First-principles data

Crystal & Symmetry & Case & Method & Remark & Result \\
\hline
Ca2PtAu & P4/mmm & Pd substituting for Au, 1 in 8 & HSE12s & - & mean density of states in a window of roughly ±0.4 eV centred on EF 0.341 states/eV per atom \\
orthorhombic iron chromite & Cmcm, no. 63 & - & GGA-PBEsol & - & a 2.862 Å; length of lattice vector b 9.244 Å; lattice constant c 9.699 Å \\
Fe2Bi5O12 & P-1 & S substituting for O (site 3 of 4), 1 in 24 & GGA-PBEsol & not the ground state; doubtful: it relaxed to a cell whose proportions differ from the given one's by over 8% & mean density of states in a window of roughly ±0.4 eV centred on EF 0.291 states/eV per atom; DOS spin polarization near EF -28.57 %; net spin magnetic moment per cell 9.643 μ_B; largest single-site spin moment (m_max) 1.827 μ_B \\
tetragonal Sc4SbTe3 & I4/mmm, no. 139 & (100) facet, film thickness 5.8 Å & HSE & doubtful & mean density of states in a window of roughly ±0.2 eV centred on EF 0.532 states/eV per atom \\
tetragonal Li2Cu2TiS4 & I-42m, no. 121 & (001) facet, film thickness 5.6 Å & GGA-PBEsol & - & electron affinity (EA) 2.03 eV \\
Ta2VO6 & P42/mnm & Sb substituting for Ta, 1 in 8 & GGA-PBEsol & not the ground state & net spin magnetic moment per cell 10 μ_B; largest single-site spin moment (m_max) 1.756 μ_B \\
monoclinic H4CoO2Br2 & C2/m, no. 12 & iodine substitutional on bromine, 1 out of 6 & GGA-PBEsol & - & net spin magnetic moment per cell 9 μ_B; largest single-site spin moment (m_max) 2.415 μ_B \\
monoclinic Sc5Cu2 & C2/c, no. 15 & neutral copper-on-scandium antisite (next to 2 Cu), 28-site supercell, μ_Cu at the Cu-rich limit & GGA-PBEsol & doubtful: it relaxed to a cell whose proportions differ from the given one's by over 8% & defect formation enthalpy ΔHf 0.27 eV \\
Rb2NiSb2 & - & (100) thin film, ~7 Å thick, indexed on the ordered crystal's axes, outermost Sb replaced by Bi & HSE & - & computed band gap 0.96 eV \\
cubic Sr6TaO8 & Fm-3m, no. 225 & lead substitutional on strontium, 1 out of 12 & r²SCAN & - & average bond length at the dopant site (6 nearest neighbors) 2.800 Å; ΔV/V (per-atom volumes) 0.451 % \\
AuSnBi & F-43m & - & GGA-PBEsol & - & mean atomic volume 26.5 Å³ per atom \\
Co2AsTe2 & - & tin substitutional on arsenic in a sheet, 1 out of 7 & HSE & - & mean density of states in a window of roughly ±0.4 eV centred on EF 0.189 states/eV per atom \\
tetragonal MgV2O4 & I4_1/amd, no. 141 & cobalt substitutional on vanadium, 1 out of 8 & r²SCAN & - & a 5.902 Å; lattice constant c 8.469 Å; average bond length at the dopant site (6 nearest neighbors) 2.085 Å; ΔV/V (per-atom volumes) 0.357 % \\
monoclinic ordered Hf0.4Zr0.6C & C2/m, no. 12 & (100) facet, film thickness 4.7 Å & r²SCAN & - & computed band gap 0.00 eV \\
monoclinic Li2CdSiTeSe3 & Cm, no. 8 & - & HSE & - & elastic-constant Debye temperature TD 219.9 K \\
L10 AuCu & P4/mmm, no. 123 & - & LDA+SOC & - & mean density of states in a window of roughly ±0.4 eV centred on EF 0.291 states/eV per atom \\
tetragonal FePt4 & I4/m, no. 87 & (110) facet, film thickness 13.0 Å & TASK & - & computed band gap 0.00 eV \\
tetragonal CaCu2SiS4 & I-42m, no. 121 & neutral missing silicon atom, 32-atom supercell, referenced to the pure elements & GGA-PBEsol & doubtful & defect formation enthalpy ΔHf 4.65 eV \\
La2Pd4As3Te & P-4m2 & - & GGA-PBEsol & - & E_f -0.90 eV atom⁻¹ \\
LiCN & Pnma & Mg substituting for Li, 1 in 16 & HSE & - & a 8.692 Å; length of lattice vector b 3.708 Å; lattice constant c 6.598 Å; average bond length at the dopant site (4 nearest neighbors) 2.150 Å; ΔV/V (per-atom volumes) -0.506 % \\
trigonal SrMnTeO6 & P312, no. 149 & neutral oxygen self-interstitial, 27-atom supercell, referenced to the pure elements & HSE & - & defect formation enthalpy ΔHf 2.05 eV \\
tetragonal Ca4Au3Sb & I4/mmm, no. 139 & neutral missing antimony atom, 32-atom supercell, referenced to the pure elements & r2SCAN+D3(BJ)-ATM+SOC & doubtful: it includes the strain energy of another functional's geometry & defect formation enthalpy ΔHf 2.36 eV \\
tetragonal NiIn3 & P4_2/mnm, no. 136 & - & PET-OMat-S (machine-learned potential) & - & mean atomic volume 21.8 Å³ per atom \\
GaAl2N2P & P3m1 & (11-20) surface, 10.0 Å film & PET-OMAD-S (machine-learned potential) & - & surface energy σ 0.81 J/m² \\